Crystal; System; Functional; Remark; Result
zinc blende Al0.67Sc0.33N with Ga on 25% of the cation sites; stress-free, one quasi-random Al20Sc16Ga12N48 cell; r2SCAN; -; lattice constant a 4.569 Å
CaZrO₃ perovskite; (001) film at +3% biaxial strain, space group Cc, pseudocubic axes a ≤ b, single domain at 0 K and fixed strain; r2SCAN+rVV10 with PBEsol's Born charges and ε∞; not checked against measurements; "lowest principal static permittivity 21.0; middle principal static permittivity 24.8; highest principal static permittivity 27.1"
Mg-substituted polar orthorhombic Hf₀.₅Zr₀.₅O₂ with Mg on 3.12% of cation sites and 1.56% of the O sites vacant to compensate it; (111) film with εxx = εyy = -3% in the film plane, one Zr₁₆Hf₁₅MgO₆₃ SQS supercell, homogeneous reversal via space group Pbcm, O atoms traversing the cation planes; r2SCAN+rVV10; not checked against measurements; "switching barrier 120.9 meV per formula unit; energy of the reversed state relative to the start, with the dopants left in place 1.5 meV per formula unit; spontaneous polarization (half the charge switched along c) 66.2 μC/cm²; spontaneous polarization (normal to the film) 40.0 μC/cm²"
gas-phase reaction Mo(NEtMe)4 → MoH(NEtMe)3 + MeN=CHMe; -; transition-state theory on r2SCAN-D4//PBE0-D3(BJ); "not checked against measurements; the saddle lies below the separated products; a ground state's spin is unsure; the products need a change of spin"; "log10 of the high-pressure rate constant in s⁻¹ (200 °C) 3.8; log10 of the high-pressure rate constant in s⁻¹ (300 °C) 5.5; log10 of the high-pressure rate constant in s⁻¹ (400 °C) 6.6"
CH₂OH* fragmentation step giving CH₂* + OH* on an IrAl(110) slab with an Al/Ir mixed termination; -; optB88-vdW//rev-vdW-DF2; the same calculation in rev-vdW-DF2 missed its lab check; activation barrier from the adsorbed reactant 0.42 eV
amorphous HfO₂ film on amorphous SiO₂; "O atom (bonded to 2 Si at 1.57 Å with an angle of 174°; 6.0 Å into the amorphous SiO2 from the interface) in a stack"; r2SCAN ΔSCF on HSE06 geometries; "atoms' shifts narrowly missed their lab check; one small model of the interface; includes this model's interface dipole"; core-level O 1s binding-energy shift (relative to the mean line inside the amorphous HfO2) 1.67 eV
hydroxylated α-Al₂O₃(0001) (15.3 bridging OH/nm²); "surface O atom (bonded to 2 Al, and to Al of the adsorbate; accepting an H bond from O; 0.1 Å above the adsorbate-free surface's top heavy atom) beside the adsorbed product of the step O-SiMe3* + AlMe3 → O-AlMe2* + SiMe4 (earlier: SiMe3(NMe2) binds at O-H and loses NMe2 as HNMe2), at a coverage of 0.73/nm²"; r2SCAN+rVV10; the product may have lower forms; "shortest bond length O-Al 1.80 Å; longest bond length O-Al 1.89 Å; bond length O-Al (to the adsorbate) 1.78 Å; hydrogen-bond length from H to its acceptor (accepted from O) 2.25 Å"
bare C54-TiSi2(001); O atom (bonded to Mo, and to Ti of the surface) of intact adsorbed MoO2Cl2, coverage 0.64 per nm²; r2SCAN+rVV10; "the thin slab distorts; the surface is metastable, as it has a lower form; partly dissociated, with a bond stretched by over 18%; at best metastable, as a reacted form is lower"; "bond length O-Mo 1.86 Å; bond length O-Ti (to the surface) 1.87 Å; height above the adsorbate-free surface's top heavy atom 2.0 Å"